Computed values

r2SCAN-L run on Ag₃ScMg₄ (space group Im3̄m) (remark: doubtful: the cell and its end members may not have kept one structure) finished: energy relative to the composition-weighted average of MgSc and MgAg in their Pm3̄m forms = 112.0 meV per atom